Computed values

| crystal | symmetry | case | functional | remark | result |
|---|---|---|---|---|---|
| tetragonal LaO4V | - | point defect H_{O}, 12.5% H | HSE06 | - | unit-cell parameter a 7.447 Å; lattice parameter c 6.600 Å; avg. dopant–NN distance 1.712 Å; relative variation of the volume per atom 0.815 % |
| NbPdZr2 | P4/mmm | neutral point defect Nb_{Pd}, 32-atom cell | r2SCAN | - | mean outward relaxation of the nearest neighbours around the defect 0.026 Å; greatest distance moved by any host atom 0.144 Å |
| Al2Co6NbRh6Ta | Imm2 | - | r2SCAN | - | formation energy per atom -0.20 eV per atom |
| BRh2Zn | Cmcm | - | HSE06 | - | theoretical energy gap 0.00 eV |
| Cl2F2KTi | P4/mmm | point defect Na_{K}, 1 in 4 | PBEsol+DMFT | - | max. long-lived d moment (PM state) 0.978 μB; largest instantaneous d-shell moment m_inst 1.260 μB |
| BaO8S2V | R-3 | neutral point defect Vac_{S}, 36-atom cell | PBEsol | - | net magnetic moment of the simulation cell (spin only) 3 μB; highest spin moment of any atom 0.740 μB |
| Al2CuHf | P4/mmm | point defect Ti_{Hf}, 1 in 8 | r2SCAN+D3(BJ) | - | substitutional energy 0.00 eV |
| SrMgIrGe2 | I-4m2 | Pb substituting for Ge, 1 in 10 | r2SCAN | - | unit-cell parameter a 4.274 Å; lattice parameter c 11.38 Å; doped-site bond distance d_avg, averaged over the 5 nearest neighbours 2.809 Å; relative variation of the volume per atom 2.920 % |
| BBaPRu2 | I4mm | neutral point defect O_{i}, 25-atom cell, from the pure elements | LDA | doubtful: it includes the strain energy of another functional's geometry | formation energy -4.08 eV |
| CaFeO6Te | P312 | neutral point defect Ca_{i}, 27-atom cell | LAK | - | net magnetic moment of the simulation cell (spin only) 14 μB; highest spin moment of any atom 3.982 μB |
| MoSe4Ta | Pm | 2D sheet, 1 layer | r2SCAN+D3(BJ) | - | average DOS within approximately ±0.2 eV of the Fermi level 0.500 states/eV per atom |
| cubic Ni2SnU | - | (110) surface, 9.0 Å film | PBEsol | - | magnetic moment per atom 0.38 μB per atom |
| BeTe2Zn | Cm | neutral point defect V_{Te} (site 3 of 4), 32-atom cell, from the pure elements | r2SCAN | - | formation energy 3.35 eV |
| CGe4Sn3 | R3m | - | revTPSS | - | formation energy per atom 0.33 eV per atom |
| Hf3IrRu2 | P4/mmm | (101) surface, 9.2 Å film | HSE06 | doubtful: it includes the strain energy of another functional's geometry | surface energy per unit area 2.52 J m⁻² |
| Ag8Al2PdZn | I4mm | far pair | LDA | - | average DOS within approximately ±0.4 eV of the Fermi level 0.308 states/eV per atom |
| Au2Cu4PdSn5 | P3m1 | neutral point defect Pd_{Cu} (site 3 of 4), 36-atom cell, from the pure elements | PBEsol | - | formation energy -0.35 eV |
| C3HfSi2 | Imm2 | (100) surface, 4.8 Å film | r2SCAN | doubtful: the gap is so narrow that the bands may be crossed or inverted | theoretical min. direct gap 0.235 eV |
| Au3Cu2Ge | P4/mmm | point defect Sb_{Ge}, 1 in 4 | r2SCAN | - | unit-cell parameter a 3.152 Å; lattice parameter c 9.701 Å; doped-site bond distance d_avg, averaged over the 14 nearest neighbours 3.082 Å; relative variation of the volume per atom 2.248 % |
| FeRh2S4 | I41/amd | neutral Rh vacancy, 28-atom cell, from the pure elements | PBEsol | - | formation energy 1.80 eV |
| NiPt8 | I4/mmm | - | PET-OMat-S (machine-learned potential) | - | VRH shear modulus G 53.53 GPa; E_Hill 148.9 GPa; elastic tensor component C11 313.3 GPa; elastic tensor component C12 164.1 GPa; elastic tensor component C13 206.0 GPa; elastic tensor component C33 267.5 GPa |
| AlGaGe | - | (110)-cut slab, about 11 Å thick (on the ordered crystal's own axes), with Cd for the outermost Al | PBEsol | - | average DOS within approximately ±0.2 eV of the Fermi level 0.376 states/eV per atom |
| ordered In0.75Al0.25As | P3m1 | (11-20) surface, 4.2 Å film | LDA | doubtful: it includes the strain energy of another functional's geometry | surface energy per unit area 0.54 J m⁻² |
| Ti4CP2N | P-3m1 | (11-20) surface, 4.7 Å film | r2SCAN | - | mean nearest-neighbour distance 2.138 Å; film thickness measured between the outermost atomic centers 3.773 Å; shortest interatomic distance 1.973 Å |